HSE06 hybrid DFT predicts that the (110) surface of CsCl-type CaPd (Pm-3m) (7.4 Å film) (remark: doubtful: it includes the strain energy of another functional's geometry) has a surface energy of 0.74 J/m2.
r2SCAN+SOC gives a (11-20) slab of Al2GdSi2 (P-3m1) (film thickness 6.3 Å) (remark: doubtful: it includes the strain energy of another functional's geometry) a surface energy of 1.13 J/m2.